Computed values

crystal, space group, case, theory, calculated energy gap [eV]
CdZn3S3Te, P3m1, "ε_[1-100] = +1.5%, uniaxial", LAK, 0.84